Simulation summary

When BaAs2InS4 in I222 is calculated with HSE06, the calculated Eg is 0.0 eV.

When InB3P2Sb2 in C2 is calculated with HSE06, the calculated Eg is 0.6 eV.

We ran TPSS on Pd2InGa in P4/mmm and found that its calculated Eg is 0.0 eV.

We ran SCAN on In2BiSb in P-4m2 and found that its calculated Eg is 0.0 eV.

When RbCaH3 in Pm-3m is calculated with HSE06, the calculated Eg is 4.5 eV.

When La2Hf2O7 (Fd-3m) is measured, the band gap is 5.6 eV (film, photoconductivity). When La2Hf2O7 in C2/m (on the lattice of La2Ti2O7) is calculated with PBEsol (remark: doubtful: two programs disagree under PBEsol), the calculated Eg is 3.7 eV.

When vulcanite CuTe in Pmmn is calculated with r²SCAN+D3(BJ), the calculated Eg is 0.0 eV.

We ran DD-RSH-CAM on CaC2 in C2/c (on the lattice of SrC2) and found that its calculated Eg is 5.0 eV.

We ran HISS on La4Al4SeS in C2/m and found that its calculated Eg is 0.0 eV.

When CuSi2P3 in Imm2 (at 12 GPa) is calculated with PBEsol, the calculated Eg is 0.0 eV.

We ran LDA on Nb4Ni in C2/m (on the lattice of Nb4Pd) and found that its calculated Eg is 0.0 eV.

We ran HSE06 on TlSbF6 in C2/m (-0.5% biaxial strain in the (001) plane) and found that its calculated Eg is 5.4 eV.

When CsTaO3 in Cmmm is calculated with HSE06, the calculated Eg is 3.3 eV.

We ran HSE06 on LaPbO2Br in I4mm and found that its calculated Eg is 3.9 eV.

When PtRhB2 in F222 is calculated with HISS+SOC, the calculated Eg is 0.0 eV.

When IrRhPt4Al6 in I4/mmm is calculated with r2SCAN, the calculated Eg is 0.0 eV.